First-principles data

IrRh5S8 (space group I-4m2), neutral Rh-on-S antisite (next to 1 Ir and 3 Rh), 28-atom cell, from the pure elements by HSE (remark: doubtful: it includes the strain energy of another functional's geometry) -> formation energy 3.05 eV
Hg2Zn3S5 (space group Imm2), (100) surface, 5.9 Å film by PET-OMat-S+D3(BJ) (machine-learned potential) -> surface energy 0.54 J/m2
tetragonal SrPdSn3 (space group I4mm), substitutional zirconium impurity at the strontium site, sublattice concentration 1/5 by r²SCAN -> substitutional energy 2.84 eV
(11-20)-oriented rhombohedral BeHgZn2S4 surface (space group R3m), slab thickness = 5.6 Å by vdW-DF2 -> valence band maximum below the vacuum level 6.38 eV
tetragonal Rh3Sn (space group I4/mmm), substitutional cadmium impurity at the tin site, sublattice concentration 1/8 by GGA-PBEsol -> density of states N(E) averaged over approximately E_F ± 0.4 eV 1.068 states/eV per atom
(110)-oriented tetragonal Ru3GeSi2 surface (space group P4/mmm), slab thickness = 8.3 Å by r2SCAN-L -> workfunction 4.79 eV
trigonal In6Ga2P2As5Te (space group P3m1), large pair separation by PET-MAD-S 1.6 (machine-learned potential) -> E(pair) − E(isolated defects) 0.559 eV
MoIr3Al2 (space group P4/mmm) by DFT-LDA (remark: doubtful: it includes the strain energy of another functional's geometry) -> formation energy -0.69 eV per atom
tetragonal In2Al5Sb7 (space group I-4m2), neutral vacant antimony site (site 4 of 4), 28-atom cell, μ_i = μ_i(pure element) by SOGGA -> formation energy 2.71 eV
(100)-oriented tetragonal MgPt5Al2 surface (space group I4/mmm), slab thickness = 10.0 Å by r2SCAN+D3(BJ)-ATM (remark: doubtful: it includes the strain energy of another functional's geometry) -> surface energy 2.04 J/m2
Ti3TaIn2C2 (space group P3m1) by GGA-PBEsol -> elastic stiffness constant C33 268.3 GPa, elastic stiffness constant C44 102.8 GPa, Poisson's ratio from the Hill-averaged bulk and shear moduli 0.217, speed of sound (longitudinal, polycrystalline) 6.013 km s⁻¹, speed of sound (shear waves, polycrystal) 3.614 km s⁻¹, Debye temperature from elastic constants 485.1 K
hexagonal RhNi3 (space group P63/mmc) by GGA-PBEsol -> magnetic moment 0.76 μB/atom
(001)-oriented monoclinic AgBS2 surface (space group C2/c), slab thickness = 4.6 Å by DFT-LDA -> conduction band minimum below the vacuum level 4.06 eV
orthorhombic ordered YCdAl0.5Ga0.5 (space group Amm2) by r²SCAN -> theoretical density 6.110 g/cm³, average nearest-neighbor distance 2.863 Å, mean nearest-neighbour (NN) distance of aluminum for a coordination number of 3 2.680 Å, mean nearest-neighbour (NN) distance of gallium for a coordination number of 3 2.680 Å
(001)-oriented orthorhombic YbBr2 surface (space group Pbcn), slab thickness = 10.8 Å by HSE12s -> calculated E_g^dir 4.028 eV
Cs8AgAuBr6 (space group Immm) by HSE -> mixing enthalpy with respect to Cmmm Cs4AuBr3 and Cmmm Cs4AgBr3 0.346 meV/atom
tetragonal MgMn2Rh3 (space group P4/mmm) by HSE -> density of states N(E) averaged over approximately E_F ± 0.2 eV 0.510 states/eV per atom, spin polarisation of the electronic states near the Fermi level 25.21 %, largest single-site spin moment (m_max) 4.223 μ_B
(100)-oriented monoclinic TlCuBiCl6 surface (space group C2), slab thickness = 10.4 Å by GAM -> valence band maximum below the vacuum level 6.60 eV
trigonal HfSeTe (space group P3m1), substitutional arsenic impurity at the selenium site (site 1 of 4), sublattice concentration 1/16 by HSE06+D3(BJ) -> density of states N(E) averaged over approximately E_F ± 0.4 eV 0.130 states/eV per atom
monoclinic V2Sn3S10 (space group C2/m) by rVV10 -> mean atomic volume 21.5 A^3/atom
orthorhombic Sc5Sb4Se (space group Immm), neutral selenium on the antimony site (site 2 of 2), 30-atom cell, μ_i = μ_i(pure element) by r2SCAN+SOC (remark: doubtful: it includes the strain energy of another functional's geometry) -> formation energy -1.31 eV
InAl2B3N6 (space group Cm), neutral N vacancy (site 1 of 6), 36-atom cell by r²SCAN -> mean outward NN displacement Δr around the defect 0.223 Å, greatest distance moved by any host atom 0.989 Å
monoclinic Zr5TiC6 (space group C2/m) by HSE -> density of states N(E) averaged over approximately E_F ± 0.4 eV 0.107 states/eV per atom
orthorhombic Sr2CaWN4 (space group Pmn21), substitutional niobium impurity at the tungsten site, sublattice concentration 1/4 by MACE-MPA-0 (machine-learned potential) -> substitutional energy 0.21 eV